We ran r2SCAN+rVV10 on Rb2TeSeS (space group Cm, no. 8) and found that its E<sub>f</sub> is -0.96 eV per atom.